Calculated properties

According to r2SCAN meta-GGA, AgAuZn2 in Fm-3m has a reflectance at 450 nm of 56 %, a reflectance at 550 nm of 50 %, a reflectance at 633 nm of 93 % and a reflectance at 650 nm of 94 %. At the r2SCAN meta-GGA level, orthorhombic As4Ba2Rh5 in Fmmm, orthorhombic shows a reflectance at 450 nm of 44 %, a reflectance at 550 nm of 45 %, a reflectance at 633 nm of 46 % and a reflectance at 650 nm of 46 %. At the r2SCAN meta-GGA level, rhombohedral BiCTi2 in R-3m, rhombohedral shows a reflectance at 450 nm of 48 %, a reflectance at 550 nm of 56 %, a reflectance at 633 nm of 58 % and a reflectance at 650 nm of 59 %. At the r2SCAN meta-GGA level, rhombohedral Au4CaMg2Y in R-3m, rhombohedral shows a reflectance at 450 nm of 58 %, a reflectance at 550 nm of 74 %, a reflectance at 633 nm of 81 % and a reflectance at 650 nm of 82 %. At the r2SCAN meta-GGA level, tetragonal Ga2Mg2Sn in P4/mbm, tetragonal shows a reflectance at 450 nm of 83 %, a reflectance at 550 nm of 88 %, a reflectance at 633 nm of 90 % and a reflectance at 650 nm of 90 %. At the r2SCAN meta-GGA level, tetragonal AlBNb4 in P4/mcc, tetragonal shows a reflectance at 450 nm of 56 %, a reflectance at 550 nm of 59 %, a reflectance at 633 nm of 59 % and a reflectance at 650 nm of 60 %. At the r2SCAN meta-GGA level, MgAu6Zn5 in Immm shows a reflectance at 450 nm of 77 %, a reflectance at 550 nm of 70 %, a reflectance at 633 nm of 70 % and a reflectance at 650 nm of 71 %. At the r2SCAN meta-GGA level, tetragonal Cu2SnY2 in P4/mbm, tetragonal shows a reflectance at 450 nm of 48 %, a reflectance at 550 nm of 50 %, a reflectance at 633 nm of 50 % and a reflectance at 650 nm of 51 %. According to r2SCAN meta-GGA, orthorhombic Nb2Pt3Rh3 in Pmmm, orthorhombic has a reflectance at 450 nm of 64 %, a reflectance at 550 nm of 61 %, a reflectance at 633 nm of 63 % and a reflectance at 650 nm of 64 %. At the r2SCAN meta-GGA level, monoclinic Ag5F6 in C2/m, monoclinic shows a reflectance at 450 nm of 9 %, a reflectance at 550 nm of 6 %, a reflectance at 633 nm of 5 % and a reflectance at 650 nm of 5 %. According to r2SCAN meta-GGA, monoclinic Bi2SZr8 in C2/m, monoclinic has a reflectance at 450 nm of 48 %, a reflectance at 550 nm of 51 %, a reflectance at 633 nm of 51 % and a reflectance at 650 nm of 52 %. According to r2SCAN meta-GGA, hexagonal In2RuZr6 in P-62m, hexagonal has a reflectance at 450 nm of 50 %, a reflectance at 550 nm of 49 %, a reflectance at 633 nm of 50 % and a reflectance at 650 nm of 51 %. At the r2SCAN meta-GGA level, hexagonal AuHf4N2S in P-6m2, hexagonal shows a reflectance at 450 nm of 47 %, a reflectance at 550 nm of 58 %, a reflectance at 633 nm of 61 % and a reflectance at 650 nm of 61 %. At the r2SCAN meta-GGA level, monoclinic Ca2Pd2Sn in C2/c, monoclinic shows a reflectance at 450 nm of 49 %, a reflectance at 550 nm of 56 %, a reflectance at 633 nm of 60 % and a reflectance at 650 nm of 60 %. According to r2SCAN meta-GGA, tetragonal Si2SrZn6 in P4/mmm, tetragonal has a reflectance at 450 nm of 64 %, a reflectance at 550 nm of 61 %, a reflectance at 633 nm of 63 % and a reflectance at 650 nm of 63 %. At the r2SCAN meta-GGA level, tetragonal AgRu2Zn9 in P4/mmm, tetragonal shows a reflectance at 450 nm of 50 %, a reflectance at 550 nm of 58 %, a reflectance at 633 nm of 62 % and a reflectance at 650 nm of 62 %.